Computed values

With DFT-r2SCAN, we obtain for ZrFe6Sn6 (11-20) (#191) a surface formation energy of 1.16 J m⁻².

Calculations on the (0001) surface of ZrNiGa (P-62m) (no spin) with DFT-r2SCAN yield a surface formation energy of 2.14 J m⁻².

With r2SCAN+rVV10, we obtain for La2SnSe (001) (#141) a surface formation energy of 0.72 J m⁻².

Calculations on RbLiPbO3 (10-1) (#11) with r2SCAN+rVV10 yield a surface formation energy of 0.53 J m⁻².

Calculations on the (110) surface of MgFeGaO4 (P4122) with r2SCAN+U (remark: may be polar) yield a surface formation energy of 1.88 J m⁻².

With DFT-r2SCAN, we obtain for Cd2Si2AsP3 (001) (#5) a surface formation energy of 0.85 J m⁻².

Calculations on the (10-13) surface of Ca2ZnSn3 (P63/mmc) with DFT-r2SCAN (remark: perhaps lowered by a distortion) yield a surface formation energy of 0.73 J m⁻².

Calculations on Ba3Nb2O7 (001) (#139) with DFT-r2SCAN yield a surface formation energy of 0.51 J m⁻².

Calculations on V8Ga (11-20) (#148) with DFT-r2SCAN yield a surface formation energy of 2.49 J m⁻².

Calculations on the (10-10) surface of Fe3C (P6322) with DFT-r2SCAN yield a surface formation energy of 2.36 J m⁻².

With DFT-r2SCAN, we obtain for the (12-32) surface of Ca3FeRhO6 (R-3c) a surface formation energy of 1.26 J m⁻².

With DFT-r2SCAN, we obtain for ZnBeGe2N4 (010) (#7) a surface formation energy of 1.97 J m⁻².

Calculations on In2GeI8 (11-1) (#12) with r2SCAN+rVV10 yield a surface formation energy of 0.23 J m⁻².

Calculations on K2NaH2IO6·4H2O (100) (#2) with DFT-r2SCAN yield a surface formation energy of 0.40 J m⁻².

Calculations on the (10-11) surface of Co3N (P6322) with DFT-r2SCAN yield a surface formation energy of 1.77 J m⁻².

Calculations on Co3Ni2 (01-18) (#166) with DFT-r2SCAN yield a surface formation energy of 2.42 J m⁻².

With r2SCAN+U, we obtain for the (0001) surface of Ba3NiO4 (R-3) a surface formation energy of 0.54 J m⁻².

With r2SCAN+rVV10, we obtain for CsLuCdTe3 (130) (#63) a surface formation energy of 0.39 J m⁻².

Calculations on LaPt2Si (001) (#63) with DFT-r2SCAN yield a surface formation energy of 1.17 J m⁻².

With r2SCAN+rVV10, we obtain for BaPo (100) (#225) a surface formation energy of 0.36 J m⁻².

With DFT-r2SCAN, we obtain for La2Ru (010) (#62) a surface formation energy of 0.78 J m⁻².

With r2SCAN+U, we obtain for the (20-21) surface of Ba2MnF6 (P-3m1) (remark: perhaps lowered by a distortion) a surface formation energy of 0.54 J m⁻².

With DFT-r2SCAN, we obtain for the (111) surface of Mn2CoAl2B2 (Cmmm) a surface formation energy of 2.12 J m⁻².

With r2SCAN+rVV10, we obtain for GeS2 (010) (#72) a surface formation energy of 0.13 J m⁻².

Calculations on Ca3N2 (332) (#206) with DFT-r2SCAN (remark: may be polar) yield a surface formation energy of 0.89 J m⁻².

With DFT-r2SCAN, we obtain for Ca3Si4 (10-10) (#176) (remark: may be polar) a surface formation energy of 0.98 J m⁻².

Calculations on HfZr2C2 (131) (#15) with DFT-r2SCAN yield a surface formation energy of 1.90 J m⁻².

With DFT-r2SCAN, we obtain for Ni2Ta8O15 (101) (#15) (remark: may be polar) a surface formation energy of 1.04 J m⁻².

With DFT-r2SCAN, we obtain for γ2-Mn5Al8 (10-11) a surface formation energy of 1.35 J m⁻².

With DFT-PBEsol, we obtain for CoGa4Al (211) (#140) (without spin polarization) a surface formation energy of 1.15 J m⁻².

Calculations on Fe2TcAl (311) (#225) with DFT-r2SCAN yield a surface formation energy of 2.51 J m⁻².

Calculations on Mo6ZnSi (210) (#200) with DFT-r2SCAN yield a surface formation energy of 2.96 J m⁻².